Computed values

With PBEsol, we obtain for a (105) slab of tetragonal GeLaPt in I4_1md, #109 an E_surf of 1.23 J/m2. Calculations on a (103) slab of stannite Cu2SiTe4Zn in I-42m, #121 with r2SCAN yield an E_surf of 0.44 J/m2.